First-principles data

TlSe-type InGaSe₂ (No. 140) by DFT-HSE06 -> volume 26.2 Å³ per atom
CrCl₆ (No. 162), fixed MoCl₆ cell by rev-vdW-DF2 -> magnetic moment 0.00 μB per atom